Calculated properties

Crystal & Space group & System & Functional & Remark & Result \\
\hline
tetragonal Ni5Sc4Zr & P4/mmm & - & HSE12s & - & DOS near EF (about ±0.2 eV) 0.571 states/eV per atom \\
hexagonal S3SbSc4 & P6_3/mmc & substitutional arsenic impurity at the antimony site, 1 in 6 & HSE06 hybrid DFT & - & substitutional energy -0.92 eV \\
orthorhombic ordered Ge0.75Si0.25 & Pmmn & - & MGGAC & - & calculated widest band gap in the vicinity of the Fermi level 1.181 eV; calculated HOMO-LUMO gap 1.181 eV \\
TiPtSe4 & C2/m & sheet, 3 layers & optB86b-vdW & - & EA 4.99 eV \\
ZrOTe & P4/nmm & sheet, 1 layer & rVV10 & - & electron effective mass m* 1.37 mₑ \\
orthorhombic Au3PtSc4 & Pmmm & neutral scandium vacancy defect (next to 8 Au), 32-atom cell & r2SCAN+rVV10 & - & DOS near EF (about ±0.4 eV) 0.626 states/eV per atom \\
rhombohedral Al2As7GaIn4 & R3m & neutral aluminum vacancy defect (site 2 of 2), 42-atom cell, from the pure elements & HSE06 hybrid DFT & doubtful: it includes the strain energy of another functional's geometry & defect formation enthalpy ΔHf 4.13 eV \\
tetragonal AlPd2Y3(110) & P4/mmm & 9.8 Å film & r2SCAN meta-GGA & - & E_surf 1.12 J/m² \\
trigonal MoS8Sn2V & P3m1 & substitutional tellurium impurity at the sulfur site (site 2 of 8), 1 in 32 & DFT-LDA & doubtful: it includes the strain energy of another functional's geometry & substitutional energy 0.98 eV \\
Zn & R-3m & - & optB88-vdW & - & DOS near EF (about ±0.4 eV) 0.255 states/eV per atom \\
Ti5Fe4Ga & P4/mmm & neutral Ti vacancy (site 3 of 3), 40-atom cell & MS-B86bl & - & DOS near EF (about ±0.4 eV) 0.351 states/eV per atom \\
Heusler FeCo2Ge & Fm-3m & Pb substituting for Ge, 25% Pb & DFT (PBEsol) & - & DOS near EF (about ±0.4 eV) 1.103 states/eV per atom; DOS spin polarization near EF -64.70 %; total magnetic moment per cell 21.08 Bohr magnetons; highest spin magnetic moment among all atomic sites 2.778 Bohr magnetons \\
NbIr2 & I41/amd & (001) surface, 12.0 Å film & r2SCAN meta-GGA & - & DOS near EF (about ±0.2 eV) 0.681 states/eV per atom \\
tetragonal AlGeY & I4/mmm & - & MVS & - & DOS near EF (about ±0.4 eV) 0.326 states/eV per atom \\
monoclinic Mn2S6Ta & C2/m & - & r2SCAN+rVV10 & - & atomic volume 18.7 A^3/atom \\
monoclinic AgAl5Cu2 & Cm & neutral copper vacancy defect (next to 2 Ag, 5 Al and 5 Cu), 24-atom cell & DFT (PBEsol) & - & DOS near EF (about ±0.4 eV) 0.312 states/eV per atom \\